DFT results

Within r2SCANh, Magnéli phase V5O9 (space group P-1) is found to have a theoretical direct gap E_g^dir of 0.96 eV, a theoretical density of 4.70 g/cm³ and an energy relative to competing phases of -3 meV atom⁻¹. In experiments on V5O9 (P-1), the band gap is 0.2 eV.